Simulation summary

decomposition of adsorbed Al(C2H5)2F to adsorbed Al(C2H5)F and adsorbed C2H5 on Al/Rh-terminated RhAl(110) was studied in RPBE//rev-vdW-DF2 (remark: this method puts whole depositions too far uphill), where its reaction energy (each species adsorbed separately) equals -0.23 eV. Within rev-vdW-DF2//r2SCAN+rVV10, the reaction Hf(MeCp)2Me2 → C14H19Hf* + H* (by C-H scission; Hf(MeCp)2Me2 = dimethylbis(methylcyclopentadienyl)hafnium) on bare Pt(111) (1.07 nm² cell) (remark: not checked against measurements; its electronic state is in doubt) is found to have a reaction energy (from the separated reactants to the adsorbed products) of -2.01 eV.